MgPtAu₄ [#65]; r2SCAN; magnetization M: 0.00 Bohr magnetons per atom
LiSc₅S₈ [#12]; r2SCAN; magnetization M: 0.00 Bohr magnetons per atom
Tl₂AgCuTe₂ [#31]; r²SCAN+rVV10; magnetization M: 0.00 Bohr magnetons per atom
shandite Rh₃Tl₂S₂; r2SCAN; magnetization M: 0.00 Bohr magnetons per atom
CdI2-type CoI₂; r²SCAN+U; magnetization M: 0.00 Bohr magnetons per atom
BaHgS2 [Pmc21]; r²SCAN+rVV10; magnetization M: 0.00 Bohr magnetons per atom
hexagonal YPdAl; PBE; magnetization M: 0.00 Bohr magnetons per atom
Cs₃InCl₆ [#225]; r2SCAN; magnetization M: 0.00 Bohr magnetons per atom
CsTlMnCl₆ [#216]; r²SCAN+U; magnetization M: 0.00 Bohr magnetons per atom
CsCl-type RbCl; r²SCAN+rVV10; magnetization M: 0.00 Bohr magnetons per atom
CuAuI4 [C2/c]; HSE06; magnetization M: 0.00 Bohr magnetons per atom
Rb5In4I9 [P4]; r2SCAN; magnetization M: 0.00 Bohr magnetons per atom
Cr₅F₁₂ [#21]; r²SCAN+U; magnetization M: 0.12 Bohr magnetons per atom
SrGa4As4 [P-3m1]; PBE; magnetization M: 0.00 Bohr magnetons per atom
Cs₂Ba₂V₃F₁₂ [#147]; r²SCAN+U; magnetization M: 0.00 Bohr magnetons per atom
AlMoO₃ [#148]; r²SCAN+U; magnetization M: 0.00 Bohr magnetons per atom
Co(OH)F [#31]; r²SCAN+U+rVV10; magnetization M: 0.00 Bohr magnetons per atom
BaSrBi₃ [#52]; r²SCAN+rVV10; magnetization M: 0.00 Bohr magnetons per atom
RbNaCdSe₂ [#156]; r2SCAN; magnetization M: 0.00 Bohr magnetons per atom
V₅Al₂B₄ [#71]; r2SCAN; magnetization M: 0.00 Bohr magnetons per atom
ordered BaFe₂As₀.₅P₁.₅ [#38]; r2SCAN; magnetization M: 0.00 Bohr magnetons per atom
Na₃Au(CO₃)₂ [#12]; r2SCAN; magnetization M: 0.00 Bohr magnetons per atom
NiGaO(AsO₄) [#15]; r2SCAN; magnetization M: 0.00 Bohr magnetons per atom
In(OH)₃ [#9]; r²SCAN+rVV10; magnetization M: 0.00 Bohr magnetons per atom
WCoSi [#74]; r2SCAN; magnetization M: 0.00 Bohr magnetons per atom
LaSb₃F₁₂ [#160]; r²SCAN+D3; magnetization M: 0.00 Bohr magnetons per atom
MnPd₂O₆ [#162]; r²SCAN+U (remark: the magnetic order is undecided); magnetization M: 0.33 Bohr magnetons per atom
Ba2AgSbO6 [Fm-3m]; r2SCAN (remark: the magnetic order is undecided); magnetization M: 0.00 Bohr magnetons per atom
Tl₂ThF₆ [#189]; r2SCAN; magnetization M: 0.00 Bohr magnetons per atom
LiMg₂OsH₅ [#129]; r2SCAN; magnetization M: 0.00 Bohr magnetons per atom
BaNH [Pnma]; r2SCAN; magnetization M: 0.00 Bohr magnetons per atom
LaYbAlO4 [I4mm]; r2SCAN; magnetization M: 0.00 Bohr magnetons per atom